DFT results

* orthorhombic Ti3Zn2In in Cmmm: LDA (remark: doubtful: it includes the strain energy of another functional's geometry) ΔHf -0.20 eV/atom